Computed values

crystal  space group  case  functional  remark  formation energy [eV]
MgZn2Te3  Cmc21  neutral Zn vacancy (site 1 of 2), 24-atom cell, from the pure elements  r2SCAN+rVV10  doubtful: it includes the strain energy of another functional's geometry  2.84
r-BN  -  Bᵢ×, B-rich limit, 64-atom supercell  rVV10  -  5.91
In6AlPSb6  P1  neutral Sb vacancy (site 6 of 6), 28-atom cell, from the pure elements  DFT (r2SCAN)  -  2.63
Cd2OS  P3m1  neutral Cd vacancy (next to 1 O), 36-atom cell, from the pure elements  OFR2  doubtful: it includes the strain energy of another functional's geometry  3.49